compound	space group	system	method	remark	result
tetragonal Ba2RuFeO6	P4/mmm	P4/mmm configuration, 67% heteroatomic pairs	SOGGA	doubtful: the result may owe much to the strain of another method's geometry	magnetic moment 0.47 μB per atom
RhGe4	P3121	-	GGA-PBEsol	-	formation energy -0.25 eV per atom
hexagonal Mg3La3Pt2Li	P-62m	-	OFR2	-	calculated band gap 0.00 eV
rhombohedral Ag7Zr6F31	R-3	+0.5% [11-20] uniaxial strain	r²SCAN	-	electron effective mass 0.75 electron masses